{"formula": "Tl3Cu2MgF9", "sg": "Pmm2", "xc": "r2SCAN+U", "size of the spin moment per copper atom with spin-orbit interaction included [Bohr magnetons]": 0.82}
{"formula": "double perovskite Sr2GdIrO6", "xc": "DFT-r2SCAN", "size of the spin moment per gadolinium atom with spin-orbit interaction included [Bohr magnetons]": 6.78, "size of the spin moment per iridium atom with spin-orbit interaction included [Bohr magnetons]": 0.75, "total m_s (with SOC) [μB per formula unit]": 5.20}
{"formula": "Hf2CoNi", "sg": "P4/mmm", "xc": "DFT-r2SCAN", "size of the spin moment per cobalt atom with spin-orbit interaction included [Bohr magnetons]": 1.49}
{"formula": "MnAuGa", "sg": "P-6m2", "xc": "DFT-r2SCAN", "size of the spin moment per manganese atom with spin-orbit interaction included [Bohr magnetons]": 4.19}
{"formula": "Na2NiSnF8", "sg": "No. 65", "xc": "r2SCAN+U", "size of the spin moment per nickel atom with spin-orbit interaction included [Bohr magnetons]": 1.71}
{"formula": "SrMnSbF", "sg": "No. 129", "xc": "DFT-r2SCAN", "size of the spin moment per manganese atom with spin-orbit interaction included [Bohr magnetons]": 4.12}
{"formula": "RaCuFeCmO5", "sg": "No. 99", "xc": "r2SCAN+U", "size of the spin moment per copper atom with spin-orbit interaction included [Bohr magnetons]": 0.58, "size of the spin moment per iron atom with spin-orbit interaction included [Bohr magnetons]": 3.69, "Cm spin moment magnitude (with SOC) [Bohr magnetons]": 6.30}
{"formula": "CsCrNpS4", "sg": "No. 2", "xc": "r2SCAN+rVV10", "size of the spin moment per chromium atom with spin-orbit interaction included [Bohr magnetons]": 2.06, "size of the spin moment per neptunium atom with spin-orbit interaction included [Bohr magnetons]": 3.35, "total m_s (with SOC) [μB per formula unit]": 5.87}